Co2NbSi2 (#139) was studied in PBEsol+DMFT, where its long-time d-shell moment in the paramagnet (maximum over sites) equals 0.116 μB, its largest instantaneous d-shell moment m_inst equals 1.738 μB and its quasiparticle mass renormalisation equals 1.262.